Calculated properties

Within PBEsol ΔSCF on HSE06 geometries, a Si atom (bonded to 4 C at 1.83 to 1.89 Å; 1.8 Å from the defect's centre; 1.4 Å into the 4H-SiC from the interface at the C face (000-1) of 4H-SiC) at a C dangling bond (backed by three Si) (charge 0; spin moment 1 μB; 1.0 Å into the 4H-SiC from the interface at the C face (000-1) of 4H-SiC) in a stack of SiO$_{2}$ on the polar planes of SiC (4H polytype, model 3) (remark: atoms' shifts narrowly missed their lab check; one small model of the interface; the mean of any spin-split line; the frozen core made Si's shifts 12% too large in test molecules) is found to have a Si 2p binding energy shift with respect to the average in the interior of defect-free 4H-SiC of -0.28 eV. A Si atom (bonded to 3 Si at 2.35 to 2.49 Å; 2.0 Å from the defect's centre; 7.8 Å into the Si from the interface) at a Si vacancy (charge 0; 8.8 Å into the Si from the interface) in a stack of atomistic model 3 of SiO$_{2}$ on the (001) surface of silicon was studied in r2SCAN ΔSCF on HSE06 geometries (remark: atoms' shifts narrowly missed their lab check; one small model of the interface; the frozen core made Si's shifts 12% too large in test molecules; not converged with the cell's size), where its Si 2p CLS vs. the average BE inside defect-free Si equals -0.05 eV. The nitrogen–sulfur complex (N$_{\mathrm{i}}$–S$_{\mathrm{Si}}$) in Si (charge +1, atom: Si with 1 S at 2.33 Å and 3 Si at 2.34 to 2.38 Å, 2.3 Å from the defect) was studied in PBEsol ΔSCF on r2SCAN geometries (remark: such values missed their lab check; one k-point can split like atoms by about 0.3 eV; the frozen core may make Si's shifts 10 to 20% too large; less sure, as charge may have moved towards the hole), where its Si 2p core-level shift (CLS) referenced to the ideal bulk crystal equals 1.10 eV.